{"compound": "amorphous indium gallium zinc oxide with an atomic ratio of In:Ga:Zn = 1:3:6", "system": "O atom (bonded to 1 In, 1 Ga and 1 Zn; to 1 In, 1 Ga and 2 Zn without the defect; 2.54 Å from the defect) at an O vacancy (charge 0; the missing O was bonded to 1 Ga and 3 Zn; nearest metals Zn at 1.5 Å, Zn at 1.6 Å, Zn at 1.9 Å, Ga at 2.6 Å and Zn at 3.1 Å)", "method": "LAK on r2SCAN geometries", "remark": "such values missed their lab check; a learned potential made the glass; includes a lasting rearrangement of the glass", "¹⁷O quadrupole coupling constant (C_Q) [MHz]": 4.52}